Simulation summary

wurtzite CdSe, (0001) biaxial strain, ε = -0.75% / SevenNet-0+D3(BJ) (machine-learned potential) / energy relative to the unstrained structure 0.732 meV/atom / mean in-plane stress (negative in compression) -0.550 GPa